First-principles data

a-ZrO2 covered by crystalline W3Cu, interfacial oxygen 7 nm⁻² was studied in r²SCAN (remark: a learned potential made the glass), where its work function of the parted electrode equals 5.868 eV and its unrelaxed work of separation equals 3.167 J/m².
Within r2SCAN+rVV10, CdTe(110) on top of V2O5(001) is found to have a work of separation of 0.44 J/m², a shortest distance across of 2.33 Å and an interface dipole of -1.90 eV.
tetragonal YSi2(001) on top of SrHfO3(010) was studied in r2SCAN+rVV10, where its shortest distance across equals 1.79 Å and its interface dipole equals 1.43 eV.
P63/mmc Ti2AlC(0001) on Pnma BaCu2Se2(100) was studied in r2SCAN+rVV10 (remark: this method failed a lab check: work of separation), where its work of separation equals 3.34 J/m².